rev-vdW-DF2 gives Mo(NH)F2(ad) → Mo(NH)F(ad) + F(ad) on β-Mo2N(001) (Mo/N-terminated) (remark: this method puts whole depositions too far uphill) a surface reaction energy ΔE, each adsorbate in its own cell of -0.06 eV.